DFT results

rhombohedral La6IrO12 (R-3) by DFT-HSE06 → volume 15.9 Å³/atom
rhombohedral ScNaTe2 (R3m) by DFT-PBEsol → volume 31.2 Å³/atom
orthorhombic Al4P2AsSb (Amm2), (001) biaxial strain, ε = +1.5% by GFN1-xTB (tight binding) → volume 22.5 Å³/atom
MgY2Li (P4mm) by DFT-PBEsol → volume 25.9 Å³/atom